We ran r²SCAN on MnNi5(010) surface (Cmmm) (5.2 Å film) (remark: doubtful) and found that its workfunction is 4.69 eV.

We ran HISS on the (100) surface of CdHgS2 (P-4m2) (18.6 Å film) and found that its electron affinity is 4.72 eV.

We ran r²SCAN on Fe2Si3 (P-3m1) and found that its a-axis lattice constant is 3.807 angstrom and its c is 4.633 angstrom.

As measured, undoped SnS (α, herzenbergite) has a band gap of 1.1 eV (bulk). We ran r²SCAN on Te_{S} in SnS (P2_1/m) (1 in 16) and found that its calculated max. energy gap near EF is 0.459 eV and its calculated E_LUMO − E_HOMO is 0.459 eV.